Relaxed structures from a DFT study of Ga on Hf's site near the interface of amorphous HfO2 on amorphous In3GaZn2O8

They can include metastable forms and reference structures, such as a clean host or a free molecule. Learned potentials proposed many of the starting structures, and made any amorphous part.

A periodic cell (Ga11Hf39In30O160Zn20, net moment 1 μB), relaxed in r2SCAN:
260
Lattice="11 0 0 0 11 0 0 0 26.6804" pbc="T T T"
O 4.383 5.751 0.327
In 1.734 9.254 0.259
O 5.077 0.012 0.5
Ga 0.842 4.088 0.733
O 3.492 8.27 0.716
In 9.625 1.844 0.942
O 10.519 5.403 0.916
Zn 5.085 1.876 1.077
O 0.409 7.792 1.121
O 7.026 5.298 1.417
Zn 6.915 7.391 1.414
O 7.418 9.667 1.467
O 8.86 7.346 1.582
In 9.623 9.393 1.785
O 0.597 2.623 1.91
O 0.713 10.216 1.896
In 1.889 0.961 1.983
O 1.962 5.061 1.961
In 4.88 9.514 1.953
In 3.678 6.516 2.105
Zn 7.236 0.424 2.28
In 8.899 5.26 2.343
O 3.587 2.164 2.411
Zn 5.943 4.122 2.447
Ga 0.748 6.457 2.395
O 9.246 0.407 2.465
O 6.441 2.278 2.506
O 9.158 3.196 2.767
O 5.405 7.615 2.755
O 3.146 10.418 2.925
Zn 3.046 3.811 3.277
O 2.13 7.346 3.284
O 4.623 5.027 3.459
O 5.804 10.713 3.534
O 10.529 5.917 3.66
In 1.551 9.253 3.692
Zn 4.266 0.867 3.819
O 10.277 9.088 3.882
Zn 7.76 2.449 3.973
In 0.023 3.387 3.983
O 0.72 1.256 4.227
O 7.914 5.61 4.247
In 9.96 0.126 4.503
In 5.792 6.577 4.665
In 9.263 7.37 4.663
O 1.891 3.945 4.782
O 8.027 0.702 4.931
O 7.309 8.093 4.856
In 6.675 9.945 5.304
O 3.549 1.322 5.495
O 9.83 3.654 5.645
O 7.084 3.095 5.7
O 3.856 6.906 5.67
O 1.876 9.336 5.75
Ga 8.123 4.646 5.871
In 1.58 1.071 6.172
In 2.656 5.239 6.235
O 4.788 9.682 6.321
O 6.35 5.51 6.369
O 10.677 0.034 6.508
O 9.938 7.9 6.547
Ga 3.373 8.464 6.521
Ga 4.338 0.388 6.899
Zn 5.537 3.591 6.923
In 7.683 1.436 6.967
Zn 0.332 9.162 6.969
O 7.513 10.363 7.178
O 5.611 1.574 7.432
O 8.85 5.274 7.486
O 1.049 5.519 7.469
O 3.858 4.233 7.551
In 10.64 3.958 7.671
O 2.789 0.236 7.862
O 0.929 2.222 7.872
Ga 9.189 7.022 7.941
O 9.149 2.32 8.09
Zn 6.381 6.051 8.175
O 2.846 8.082 8.25
In 10.401 0.6 8.587
O 7.58 7.56 8.724
O 6.367 4.064 8.841
O 0.526 9.759 8.843
Zn 1.508 6.693 8.993
Zn 2.334 1.798 9.118
In 7.084 9.693 9.066
O 10.454 7.006 9.286
Zn 5.475 1.37 9.459
In 2.634 9.772 9.534
O 5.078 10.428 9.54
In 4.335 4.466 9.633
O 7.345 1.254 9.733
O 9.105 10.061 9.719
In 8.103 3.369 9.762
O 10.183 4.202 9.834
O 5.314 6.443 9.793
O 3.968 2.438 9.911
O 2.643 5.642 10.279
Ga 10.538 8.801 10.266
O 10.521 1.231 10.559
O 2.29 0.534 10.66
O 1.321 8.042 10.732
Ga 9.884 5.881 10.78
In 7.093 7.077 10.941
O 8.079 5.237 11.12
In 3.845 7.212 11.091
O 6.762 9.139 11.151
In 8.599 0.562 11.252
O 9.2 7.642 11.333
O 3.604 9.2 11.421
Ga 5.214 10.123 11.508
In 10.685 3.012 11.701
O 8.592 2.676 11.79
Zn 0.831 0.357 11.896
In 3.52 1.882 11.983
O 1.719 3.001 11.975
O 4.153 4.115 11.986
O 10.779 9.714 12.062
O 5.406 0.881 12.25
O 10.915 5.233 12.229
In 2.11 4.963 12.298
O 5.59 6.733 12.478
In 1.288 8.315 12.819
Zn 8.11 4.208 12.868
O 2.895 6.814 12.999
In 9.086 8.822 13.098
O 8.137 10.803 13.117
Ga 5.149 5.068 13.15
O 10.89 1.425 13.296
O 2.569 0.628 13.503
O 5.238 9.718 13.543
O 6.481 4.006 13.769
O 10.622 7.588 13.88
Zn 5.85 7.917 14.038
Hf 6.25 0.358 14.213
Ga 10.654 5.782 14.193
O 7.732 7.764 14.185
O 9.268 4.542 14.366
O 1.464 5.38 14.437
Zn 3.463 10.05 14.378
Zn 9.518 0.746 14.58
O 2.146 8.635 14.735
O 4.384 5.215 14.846
Hf 1.194 1.229 14.941
O 5.212 1.921 15.072
Hf 3.009 6.706 15.279
O 0.135 10.562 15.398
O 7.873 0.375 15.512
Zn 8.371 6.761 15.648
O 4.735 7.851 15.643
O 10.514 2.258 15.711
Hf 5.86 3.899 15.735
O 2.438 2.404 16.034
O 5.412 10.597 15.99
O 10.165 5.973 16.162
O 2.692 10.887 16.15
O 7.573 2.861 16.343
Hf 9.422 3.835 16.336
O 6.9 5.512 16.332
O 2.089 5.281 16.508
Hf 4.2 1.212 16.736
Hf 1.214 9.5 16.733
O 2.215 7.688 17.136
O 7.578 7.928 17.089
Hf 5.702 8.864 17.141
O 4.592 3.41 17.255
Hf 7.785 1.029 17.385
O 10.649 8.226 17.483
O 0.115 4.121 17.621
Hf 2.056 3.426 17.729
Hf 0.585 6.333 17.694
O 9.402 10.718 17.746
O 8.685 4.712 18.105
O 5.867 1.276 18.181
O 9.244 2.135 18.271
Hf 7.104 5.985 18.309
O 5.218 7.377 18.418
Hf 8.931 8.84 18.413
O 7.102 10.047 18.448
O 4.378 9.886 18.459
O 1.221 10.582 18.486
O 3.3 1.897 18.569
O 2.191 5.061 18.935
O 0.88 2.144 19.055
Hf 10.474 0.604 19.231
O 5.978 4.751 19.248
Hf 5.163 2.977 19.369
Hf 10.056 3.704 19.433
O 10.685 5.895 19.532
O 8.296 7.179 19.514
Hf 3.645 8.169 19.496
O 1.54 7.73 19.788
Hf 2.445 0.711 20.025
Hf 5.851 10.724 19.978
O 9.953 9.465 20.067
O 6.789 2.346 20.387
O 4.459 1.062 20.646
O 9.786 1.968 20.712
O 8.651 4.529 20.677
Hf 1.53 5.78 20.704
O 3.655 6.583 20.742
O 2.699 9.768 20.777
O 5.048 9.043 20.877
O 0.603 0.213 21
O 4.35 3.694 21.147
O 0.411 4.013 21.093
Hf 9.286 6.356 21.157
Hf 0.693 9.095 21.194
O 7.273 10.628 21.336
O 2.275 1.959 21.677
Hf 7.447 3.416 21.883
O 0.096 7 21.91
Hf 0.288 2.156 22.08
O 8.014 7.634 22.081
Hf 4.429 5.48 22.264
O 6.444 5.181 22.369
Hf 4.12 2.147 22.622
O 2.264 5.617 22.588
Hf 3.89 9.15 22.611
Hf 8.212 9.547 22.633
O 1.963 8.568 22.837
O 10.225 9.41 22.809
O 4.208 0.045 23.091
O 8.901 5.427 23.075
O 6.179 2.332 23.191
O 8.866 2.644 23.224
O 4.835 7.393 23.282
O 4.036 4.027 23.639
O 0.6 0.675 23.725
O 0.42 3.247 23.821
Hf 7.273 6.601 23.79
Hf 1.345 6.873 23.841
O 8.617 10.952 24.223
O 7.303 8.671 24.25
O 3.191 1.821 24.535
Hf 9.717 4.217 24.516
Hf 7.514 1.721 24.646
Hf 10.5 10.256 24.691
O 6.132 0.202 24.906
O 10.936 5.905 24.924
O 3.748 9.215 24.85
O 5.756 5.785 24.97
O 2.813 6.319 25.069
O 0.582 8.508 25.245
Hf 4.128 0.136 25.254
Hf 1.169 1.897 25.266
O 8.044 3.517 25.465
O 8.399 6.273 25.493
Hf 3.87 4.324 25.605
Hf 4.503 7.391 25.582
Hf 7.285 9.912 26.068
O 10.845 0.576 26.204
O 10.596 3.141 26.198
O 9.288 9.162 26.215
O 5.301 3.14 26.337
O 2.179 3.51 26.276
Zn 6.773 4.701 26.29
Hf 10.03 7.117 26.356
O 2.393 0.316 26.51
O 6.063 8.29 26.54
O 7.933 0.976 26.617

A periodic cell (Ga11Hf39In30O160Zn20, charge +1), relaxed in HSE06:
260
Lattice="11 0 0 0 11 0 0 0 26.6804" pbc="T T T"
O 4.361 5.772 0.313
In 1.732 9.233 0.269
O 5.073 0.008 0.51
O 3.496 8.28 0.704
Ga 0.831 4.066 0.75
In 9.638 1.811 0.948
O 10.508 5.381 0.9
Zn 5.09 1.864 1.11
O 0.419 7.767 1.098
O 7.048 5.287 1.406
Zn 6.904 7.371 1.415
O 8.858 7.346 1.526
O 7.442 9.683 1.466
In 9.618 9.389 1.786
In 1.911 0.932 1.939
O 0.609 2.574 1.901
O 0.708 10.199 1.893
O 1.946 5.06 1.955
In 4.864 9.514 1.959
In 3.672 6.518 2.094
In 8.908 5.268 2.348
Zn 7.231 0.391 2.367
O 3.576 2.138 2.439
Zn 5.953 4.122 2.44
Ga 0.745 6.456 2.398
O 9.25 0.405 2.478
O 6.469 2.274 2.504
O 5.391 7.618 2.749
O 9.191 3.208 2.763
O 3.119 10.399 2.918
Zn 3.036 3.812 3.265
O 2.13 7.361 3.251
O 4.617 5.033 3.43
O 10.493 5.989 3.645
O 5.763 10.688 3.569
In 1.532 9.247 3.699
Zn 4.203 0.831 3.865
O 10.251 9.091 3.877
Zn 7.788 2.455 3.966
In 0.014 3.327 4.004
O 7.896 5.627 4.232
O 0.671 1.261 4.311
In 9.942 0.108 4.525
O 1.854 3.991 4.745
In 5.756 6.578 4.664
In 9.227 7.388 4.678
O 8.004 0.674 4.926
O 7.269 8.094 4.877
In 6.623 9.929 5.35
O 3.469 1.29 5.533
O 9.793 3.648 5.63
O 7.058 3.101 5.67
O 3.814 6.899 5.676
O 1.837 9.303 5.748
Ga 8.089 4.656 5.847
In 2.591 5.246 6.223
In 1.526 1.072 6.267
O 6.32 5.517 6.355
O 4.738 9.693 6.357
O 10.636 0.003 6.534
Ga 3.337 8.459 6.524
O 9.898 7.903 6.557
Ga 4.266 0.394 6.948
In 7.63 1.44 6.925
Zn 5.513 3.599 6.888
Zn 0.31 9.148 6.991
O 7.449 10.377 7.218
O 5.578 1.574 7.414
O 8.825 5.29 7.44
O 3.836 4.259 7.498
O 1.012 5.465 7.495
In 10.557 3.931 7.664
O 2.739 0.258 7.94
O 0.841 2.213 7.926
Ga 9.158 7.014 7.944
O 9.06 2.293 8.084
Zn 6.357 6.053 8.176
O 2.784 8.088 8.248
In 10.274 0.561 8.571
O 7.547 7.533 8.745
O 6.337 4.095 8.833
O 0.456 9.748 8.882
Zn 1.466 6.679 8.986
In 7.052 9.628 9.093
Zn 2.148 1.901 9.345
O 10.416 6.998 9.297
Zn 5.459 1.339 9.425
In 4.299 4.466 9.543
In 2.589 9.751 9.545
O 5.09 10.406 9.576
O 7.304 1.329 9.844
In 8.005 3.365 9.82
O 10.005 4.221 9.798
O 5.252 6.428 9.833
O 9.024 10.046 9.76
O 3.993 2.451 9.892
O 2.652 5.626 10.274
Ga 10.483 8.781 10.269
O 10.411 1.188 10.521
O 2.315 0.431 10.743
O 1.322 8.023 10.74
Ga 9.789 5.888 10.788
In 6.974 7.031 10.999
O 1.668 2.949 11.213
O 8 5.257 11.227
In 3.742 7.173 11.15
O 6.686 9.063 11.198
In 8.538 0.575 11.308
O 9.147 7.637 11.312
O 3.605 9.153 11.489
Ga 5.192 10.12 11.526
In 10.629 3.015 11.563
Zn 0.744 0.322 11.811
In 3.563 1.9 11.915
O 8.554 2.732 11.902
O 10.757 9.646 12.11
O 5.444 0.884 12.242
O 4.059 4.032 12.168
In 2.041 4.76 12.151
O 10.875 5.204 12.16
O 5.376 6.734 12.553
In 1.212 8.227 12.824
Zn 8.121 4.273 13.011
O 10.856 1.469 13.119
In 9.084 8.699 13.102
O 8.136 10.694 13.117
O 2.607 6.594 13.161
Ga 4.98 5.089 13.306
O 2.647 1.01 13.58
O 5.197 9.858 13.659
O 6.464 4.236 13.933
O 10.628 7.383 13.894
O 1.162 3.975 13.991
Zn 5.796 8.039 13.992
O 7.655 7.71 14.118
Hf 6.336 0.448 14.2
Ga 10.994 5.554 14.172
Zn 3.351 10.319 14.289
Zn 9.738 0.618 14.573
Hf 1.18 2.037 14.618
O 9.273 4.878 14.637
O 2.175 8.753 14.651
O 4.216 5.265 15.017
O 5.234 1.979 15.144
Hf 3.006 6.947 15.328
O 8.021 0.627 15.403
O 0.439 10.913 15.354
Zn 8.139 6.577 15.53
O 10.398 2.345 15.564
O 4.767 7.968 15.668
O 1.164 6.05 15.771
Hf 5.758 3.953 15.859
O 5.816 10.768 16.134
O 2.428 2.316 16.211
O 3.11 10.675 16.257
Hf 9.391 3.75 16.402
O 7.5 2.973 16.483
O 6.727 5.584 16.491
Hf 1.333 9.739 16.626
Hf 4.285 1.191 16.82
O 7.553 8.031 17.033
O 9.516 5.919 17.099
Hf 5.726 8.995 17.135
Hf 7.771 1.01 17.328
O 2.45 7.78 17.268
O 10.772 8.323 17.348
O 4.485 3.478 17.377
O 0.202 4.106 17.544
Hf 0.703 6.488 17.727
O 9.431 10.768 17.679
Hf 2.127 3.334 17.876
O 8.832 5.039 18.029
O 9.275 2.226 18.201
O 5.912 1.329 18.258
Hf 9.003 8.851 18.295
Hf 6.91 6.228 18.384
O 1.274 10.707 18.441
O 5.271 7.451 18.459
O 4.456 9.936 18.515
O 7.184 10.091 18.5
O 3.366 1.847 18.66
O 2.195 5.208 18.722
O 0.939 2.189 19.118
Hf 10.512 0.59 19.206
O 6.08 4.763 19.267
Hf 3.579 8.201 19.421
Hf 5.235 2.989 19.451
Hf 10.234 3.699 19.454
O 10.733 5.856 19.536
O 8.339 7.255 19.489
O 1.486 7.725 19.72
O 10.024 9.522 19.949
Hf 5.897 10.71 20.028
Hf 2.499 0.689 20.093
O 6.832 2.41 20.48
O 8.698 4.492 20.542
O 4.516 1.058 20.715
O 9.87 1.978 20.674
Hf 1.566 5.8 20.67
O 3.63 6.599 20.671
O 2.692 9.722 20.731
O 5.051 9.053 20.892
O 0.631 0.199 20.99
O 4.294 3.713 21.127
O 0.526 3.997 21.067
Hf 9.303 6.321 21.102
Hf 0.675 9.089 21.19
O 7.308 10.615 21.389
O 2.306 1.924 21.726
Hf 7.549 3.481 21.942
O 0.11 6.981 21.863
Hf 0.321 2.122 22.112
O 8.075 7.587 22.094
Hf 4.415 5.501 22.246
O 6.435 5.195 22.343
O 2.28 5.641 22.553
Hf 3.904 9.142 22.607
Hf 4.17 2.156 22.652
Hf 8.212 9.505 22.665
O 1.966 8.565 22.805
O 10.235 9.401 22.779
O 8.877 5.284 22.974
O 4.204 0.043 23.108
O 6.228 2.366 23.199
O 8.941 2.59 23.232
O 4.814 7.374 23.254
O 4.067 4.05 23.634
O 0.611 0.671 23.718
O 0.451 3.244 23.822
Hf 7.29 6.559 23.776
Hf 1.369 6.878 23.837
O 8.633 10.894 24.226
O 7.292 8.618 24.256
Hf 9.732 4.216 24.537
Hf 7.559 1.688 24.627
O 3.229 1.833 24.559
Hf 10.523 10.24 24.691
O 3.775 9.202 24.831
O 6.15 0.196 24.913
O 10.957 5.903 24.89
O 5.784 5.804 24.982
O 2.832 6.316 25.044
O 0.606 8.503 25.233
Hf 4.144 0.121 25.26
Hf 1.183 1.896 25.267
O 8.03 3.505 25.415
O 8.473 6.193 25.405
Hf 3.852 4.334 25.606
Hf 4.523 7.395 25.586
Hf 7.307 9.907 26.078
O 10.865 0.558 26.186
O 10.589 3.112 26.195
O 9.307 9.142 26.2
O 2.163 3.512 26.274
Zn 6.759 4.653 26.292
O 5.263 3.185 26.409
Hf 10.041 7.104 26.354
O 2.397 0.289 26.5
O 7.979 0.967 26.581
O 6.069 8.302 26.555

A periodic cell (Ga11Hf39In30O160Zn20, net moment 1 μB), relaxed in HSE06:
260
Lattice="11 0 0 0 11 0 0 0 26.6804" pbc="T T T"
O 4.376 5.798 0.325
In 1.73 9.254 0.26
O 5.057 0.038 0.523
Ga 0.836 4.085 0.745
O 3.494 8.302 0.713
In 9.641 1.835 0.943
O 10.522 5.409 0.923
Zn 5.08 1.892 1.11
O 0.418 7.796 1.112
O 7.055 5.315 1.417
Zn 6.916 7.407 1.412
O 7.433 9.686 1.457
O 8.868 7.366 1.566
In 9.622 9.406 1.783
In 1.909 0.954 1.945
O 0.616 2.606 1.911
O 0.712 10.22 1.893
O 1.963 5.077 1.95
In 4.867 9.533 1.957
In 3.681 6.543 2.102
Zn 7.232 0.423 2.302
O 3.577 2.16 2.44
Zn 5.958 4.142 2.43
In 8.914 5.274 2.353
Ga 0.749 6.466 2.39
O 9.25 0.418 2.467
O 6.463 2.295 2.512
O 9.192 3.214 2.773
O 5.398 7.64 2.753
O 3.128 10.42 2.923
Zn 3.045 3.838 3.259
O 2.132 7.37 3.257
O 4.631 5.051 3.434
O 5.787 10.713 3.547
O 10.515 5.979 3.65
In 1.539 9.259 3.681
Zn 4.23 0.855 3.848
O 10.264 9.105 3.878
Zn 7.782 2.458 3.974
In 0.036 3.352 4
O 7.921 5.622 4.249
O 0.691 1.261 4.274
In 9.95 0.125 4.509
In 5.782 6.582 4.665
In 9.248 7.39 4.658
O 1.884 3.99 4.756
O 8.023 0.693 4.928
O 7.293 8.099 4.851
In 6.655 9.94 5.308
O 3.515 1.281 5.532
O 9.84 3.671 5.64
O 7.098 3.098 5.703
O 3.838 6.898 5.669
O 1.858 9.333 5.734
Ga 8.127 4.652 5.865
In 1.562 1.01 6.202
In 2.645 5.231 6.24
O 4.774 9.672 6.322
O 6.351 5.517 6.354
O 10.655 0.008 6.516
O 9.927 7.869 6.544
Ga 3.353 8.461 6.51
Ga 4.331 0.366 6.933
Zn 5.546 3.594 6.93
In 7.67 1.431 6.954
Zn 0.311 9.143 6.965
O 7.483 10.368 7.176
O 5.606 1.57 7.42
O 3.871 4.261 7.547
O 8.844 5.253 7.488
O 1.048 5.473 7.481
In 10.631 3.929 7.664
O 2.783 0.195 7.892
O 0.917 2.188 7.874
Ga 9.191 6.992 7.943
O 9.141 2.294 8.071
Zn 6.378 6.035 8.171
O 2.798 8.082 8.226
In 10.375 0.589 8.589
O 7.583 7.544 8.717
O 6.363 4.061 8.848
O 0.481 9.747 8.845
Zn 1.504 6.67 8.992
Zn 2.321 1.763 9.135
In 7.091 9.661 9.059
O 10.447 6.99 9.292
Zn 5.487 1.382 9.454
In 2.569 9.731 9.547
O 5.145 10.443 9.527
In 4.324 4.457 9.627
O 9.076 10.07 9.729
O 7.352 1.319 9.765
In 8.105 3.373 9.758
O 10.164 4.187 9.821
O 5.311 6.423 9.799
O 3.959 2.435 9.908
O 2.653 5.647 10.287
Ga 10.51 8.794 10.273
O 10.509 1.217 10.554
O 2.284 0.5 10.672
O 1.302 8.06 10.734
Ga 9.875 5.866 10.78
In 7.082 7.055 10.932
O 8.078 5.235 11.12
In 3.864 7.188 11.11
O 6.753 9.1 11.146
In 8.587 0.581 11.252
O 9.188 7.633 11.324
O 3.635 9.173 11.354
Ga 5.224 10.118 11.479
In 10.691 3.001 11.678
O 8.618 2.685 11.794
Zn 0.81 0.345 11.898
O 1.717 3.002 11.914
In 3.51 1.87 11.971
O 4.137 4.104 11.994
O 10.759 9.698 12.069
O 5.388 0.867 12.243
O 10.918 5.218 12.215
In 2.106 4.949 12.291
O 5.592 6.707 12.484
In 1.252 8.279 12.813
Zn 8.105 4.192 12.876
O 2.881 6.798 12.985
In 9.062 8.812 13.078
O 8.13 10.802 13.099
Ga 5.137 5.048 13.157
O 10.905 1.429 13.296
O 2.577 0.655 13.51
O 5.224 9.719 13.535
O 6.473 3.995 13.773
O 10.592 7.561 13.855
Zn 5.838 7.919 14.028
Hf 6.247 0.348 14.207
Ga 10.654 5.764 14.187
O 7.723 7.81 14.21
O 9.264 4.542 14.369
O 1.458 5.362 14.437
Zn 3.448 10.053 14.365
Zn 9.523 0.753 14.576
O 2.135 8.635 14.69
Hf 1.198 1.227 14.945
O 4.388 5.215 14.851
O 5.222 1.912 15.08
Hf 2.998 6.707 15.255
O 0.14 10.568 15.405
O 7.872 0.386 15.5
Zn 8.363 6.768 15.646
O 4.721 7.851 15.646
O 10.518 2.262 15.704
Hf 5.863 3.895 15.74
O 5.423 10.595 15.996
O 2.444 2.385 16.052
O 2.697 10.872 16.15
O 10.161 5.967 16.152
Hf 9.423 3.833 16.337
O 6.909 5.503 16.339
O 7.577 2.859 16.351
O 2.081 5.256 16.47
Hf 4.206 1.21 16.738
Hf 1.207 9.498 16.732
O 2.158 7.661 17.063
O 7.576 7.917 17.109
Hf 5.701 8.858 17.143
O 4.603 3.389 17.256
Hf 7.79 1.025 17.379
O 10.64 8.224 17.491
O 0.116 4.115 17.62
Hf 2.055 3.418 17.734
Hf 0.575 6.319 17.67
O 9.397 10.716 17.756
O 8.7 4.714 18.106
O 5.878 1.27 18.195
O 9.253 2.13 18.269
Hf 7.115 5.98 18.313
O 5.227 7.379 18.43
Hf 8.931 8.838 18.425
O 7.101 10.042 18.445
O 4.393 9.874 18.475
O 1.223 10.582 18.486
O 3.312 1.9 18.578
O 2.18 5.077 18.903
O 0.893 2.142 19.055
Hf 10.483 0.602 19.23
O 5.985 4.741 19.234
Hf 5.174 2.971 19.379
Hf 10.063 3.703 19.433
O 10.7 5.905 19.53
O 8.305 7.176 19.523
Hf 3.691 8.171 19.547
O 1.585 7.744 19.8
Hf 2.452 0.716 20.03
Hf 5.859 10.727 19.976
O 9.97 9.472 20.066
O 6.793 2.353 20.405
O 4.467 1.061 20.65
O 9.809 1.971 20.707
O 8.66 4.527 20.677
Hf 1.544 5.788 20.688
O 3.673 6.551 20.74
O 2.714 9.783 20.797
O 5.057 9.045 20.904
O 0.617 0.22 20.995
O 0.423 4.019 21.082
O 4.377 3.695 21.167
Hf 9.303 6.351 21.155
Hf 0.71 9.1 21.192
O 7.288 10.613 21.32
O 2.288 1.964 21.679
Hf 7.443 3.436 21.894
O 0.115 7.006 21.9
Hf 0.304 2.167 22.075
O 8.041 7.631 22.088
Hf 4.428 5.486 22.29
O 6.447 5.2 22.38
Hf 4.131 2.154 22.634
O 2.267 5.623 22.581
Hf 3.891 9.173 22.635
Hf 8.227 9.546 22.626
O 1.969 8.574 22.84
O 10.237 9.415 22.807
O 4.226 0.064 23.111
O 8.907 5.423 23.067
O 6.187 2.34 23.203
O 8.861 2.657 23.224
O 4.824 7.407 23.287
O 0.601 0.69 23.72
O 4.042 4.029 23.659
O 0.408 3.252 23.823
Hf 7.289 6.606 23.79
Hf 1.351 6.878 23.833
O 7.32 8.674 24.245
O 8.626 10.946 24.213
O 3.192 1.823 24.548
Hf 9.712 4.233 24.526
Hf 7.536 1.721 24.639
Hf 10.514 10.263 24.684
O 3.756 9.234 24.849
O 6.143 0.216 24.931
O 10.945 5.917 24.924
O 5.763 5.811 24.975
O 2.826 6.331 25.057
O 0.596 8.521 25.244
Hf 4.137 0.15 25.271
Hf 1.167 1.914 25.258
O 8.036 3.521 25.456
O 8.423 6.259 25.479
Hf 3.854 4.361 25.619
Hf 4.511 7.414 25.583
Hf 7.311 9.919 26.062
O 10.855 0.587 26.192
O 10.59 3.145 26.208
O 9.308 9.17 26.21
O 2.168 3.525 26.272
Zn 6.772 4.707 26.291
O 5.269 3.202 26.408
Hf 10.038 7.124 26.363
O 2.39 0.31 26.515
O 6.072 8.315 26.534
O 7.967 0.982 26.6
